[AM05] ordered NaTa0.5Nb0.5O3 (R3), +2% biaxial strain in the (0001) plane, other dimensions held (remark: doubtful): hole mass (harmonic mean over directions) = 2.962 m_e